We ran r2SCAN meta-GGA on an In atom (bonded to 5 O and 1 H; to 5 O without the defect; 1.88 Å from the defect) at an O vacancy holding one H (charge -1; as H on metal; the missing O was bonded to 3 In; nearest metals In at 1.9 Å, In at 2.0 Å, In at 2.2 Å, Zn at 3.0 Å and In at 3.1 Å) in amorphous InGaZnO4 (remark: not checked against measurements; a learned potential made the glass; it may ionize in a larger cell; metals trap two of the electrons, and in HSE06 such forms are almost never as stable as charge +1; without the cell's charged background, about 0.2 eV higher per unit of positive charge; with the core hole its sign may differ) and found that its In 1s binding energy shift in the initial-state approximation, relative to the In mean in the pristine film is -0.03 eV and its initial-state In 1s core-level binding energy shift relative to the same atom in the defect-free structure is 0.12 eV.